Simulation summary

SnGeSi (Imm2) by r²SCAN (remark: doubtful: the gap is so narrow that the bands may be crossed or inverted) → calculated minimum direct band gap 0.039 eV
cubic perovskite CsCdF3 (Pm-3m) by GW (G0W0@PBE) → calculated minimum direct band gap 6.998 eV
Al2GaAs3 (P3m1), +1.2% biaxial strain in the (0001) plane by PBE → calculated minimum direct band gap 0.721 eV
ordered Cd0.5Zn0.5Te (Pmn2_1), +1% biaxial strain in the (001) plane by HSE06@PBE → calculated minimum direct band gap 1.592 eV